Calculated properties

We ran PET-OMat-S (machine-learned potential) on orthorhombic Ga₂In₂Ti₂Ca (space group Imm2) and found that its transverse speed of sound in a polycrystal is 2.531 km/s and its elastic Debye temperature is 307.0 K.
We ran PBEsol on tetragonal HfCs₂BrCl₄I (space group I4mm) and found that its transverse speed of sound in a polycrystal is 1.183 km/s and its elastic Debye temperature is 121.0 K.
When tetragonal Na₄Rb₂Cs₂Se₃S (space group I4mm) is calculated with MACE-MPA-0 (machine-learned potential), the transverse speed of sound in a polycrystal is 1.758 km/s and the elastic Debye temperature is 183.1 K.
When tetragonal NdLa₃Te₄Cl₄ (space group I4mm) is calculated with PET-OMat-S (machine-learned potential), the transverse speed of sound in a polycrystal is 2.078 km/s and the elastic Debye temperature is 226.2 K.
When triclinic Hg₄Cd₄TeS₇ (space group P1) is calculated with Stillinger-Weber (force field), the transverse speed of sound in a polycrystal is 2.141 km/s and the elastic Debye temperature is 240.2 K.
We ran PET-OMAD-S (machine-learned potential) on cubic BiMg₄Li₄As₃ (space group P4̄3m) and found that its transverse speed of sound in a polycrystal is 2.823 km/s and its elastic Debye temperature is 337.8 K.
When orthorhombic CrZr₃O (space group Cmcm) is calculated with PBEsol, the transverse speed of sound in a polycrystal is 3.263 km/s and the elastic Debye temperature is 430.9 K.
We ran HSE06 on orthorhombic WNb₂Ge₆ (space group C222) and found that its transverse speed of sound in a polycrystal is 3.708 km/s and its elastic Debye temperature is 487.6 K.